{"compound": "ScLiO2", "space_group": "P63/mmc", "method": "AM05", "remark": "without LO-TO splitting", "highest phonon wavenumber at q = 0 (without LO–TO splitting) [cm⁻¹]": 920}
{"compound": "CrTi₂HfN₄", "space_group": "No. 160", "system": "at 2 GPa", "method": "r²SCAN", "calculated band gap [eV]": 0.00}
{"compound": "Fe₃As", "space_group": "No. 223", "method": "SOGGA", "remark": "without LO-TO splitting", "highest phonon wavenumber at q = 0 (without LO–TO splitting) [cm⁻¹]": 385}
{"compound": "TiPt₂Se₃Te₃", "space_group": "No. 156", "system": "on the lattice of HfPt2Se3Te3", "method": "rVV10", "density of states N(E) averaged over approximately EF ± 0.2 eV [states/eV per atom]": 0.364, "isotropic shear modulus μ (Hill approximation) [GPa]": 22.57, "Young's modulus (Voigt–Reuss–Hill average) [GPa]": 56.32, "c11 [GPa]": 110.4, "c12 [GPa]": 32.01, "c13 [GPa]": 20.78}
{"compound": "CoZn", "space_group": "No. 59", "system": "on the lattice of PdZn", "method": "GGA-PBEsol", "net magnetic moment μ [μ_B/atom]": 0.75}
{"compound": "ZrRhPdCo", "space_group": "Pmmm", "method": "PET-OMat-S (machine-learned potential)", "isotropic shear modulus μ (Hill approximation) [GPa]": 80.71, "Young's modulus (Voigt–Reuss–Hill average) [GPa]": 207.9, "Poisson's ratio (Voigt–Reuss–Hill average)": 0.288, "polycrystalline longitudinal sound velocity [km/s]": 5.239, "vt (polycrystal) [km/s]": 2.858, "θD from the mean sound velocity [K]": 383.9}
{"compound": "InS", "space_group": "No. 58", "system": "+1.5% uniaxial strain along [001]", "method": "TASK", "average electron effective mass [m0]": 0.57, "expt.": "unstrained InS (orthorhombic, Pnnm): electron mass 0.4 m_e"}
{"compound": "ScNiAl₂", "space_group": "No. 63", "system": "+3.6% uniaxial strain along [100], other dimensions held", "method": "r²SCAN", "calculated band gap [eV]": 0.00}